{"compound": "Ni4MoTa5Ru6", "space_group": "Fmm2, no. 42", "method": "DFT-HSE06", "remark": "doubtful: it includes the strain energy of another functional's geometry", "Ru3Mo3Ni2–Ru3Ta3Ni2 mixing energy (P4mm endmembers as reference) [meV atom⁻¹]": -28.96}